DFT results

| compound | symmetry | case | method | remark | result |
|---|---|---|---|---|---|
| monoclinic ZrO2 | P21/c | Ag on Zr's site, charge +2, spin 1/2, about C1 symmetry, nucleus: O with 3 Zr at 2.07 to 2.13 Å, 2.67 Å from the atom with the most spin | PBEsol on HSE06 geometries | a lower, rearranged state exists | ¹⁷O isotropic hyperfine coupling constant -6.01 MHz; ¹⁷O anisotropic hfi parameter (A∥ − a)/2 -15.8 MHz; atomic spin population (Voronoi partitioning) 0.102 electrons |
| hafnium dioxide | #29 | complex of a silicon-for-hafnium substitution and a scandium-for-hafnium substitution (Si(Hf)–Sc(Hf)), charge -2, spin 1/2, about C1 symmetry, nucleus: O with 3 Hf at 2.08 to 2.14 Å, 2.65 Å from the atom with the most spin | r²SCAN on HSE06 geometries | the electron may be partly the host's own; in a test radical the isotropic part was over 25% off the all-electron value | ¹⁷O isotropic hyperfine coupling constant -48.8 MHz; ¹⁷O anisotropic hfi parameter (A∥ − a)/2 -4.57 MHz |
| alpha-aluminium oxide | #167 | mercury-for-aluminum substitution (Hg(Al)), charge +2, spin 1/2, about C1 symmetry, nucleus: O with 3 Al at 1.87 to 2.04 Å and 1 Hg at 2.18 Å, with the most spin | PBEsol on HSE06 geometries | - | ¹⁷O isotropic hyperfine coupling constant -27.2 MHz; ¹⁷O anisotropic hfi parameter (A∥ − a)/2 -45.0 MHz; nuclear quadrupole coupling constant of ¹⁷O -4.28 MHz; atomic spin population (Voronoi partitioning) 0.271 electrons |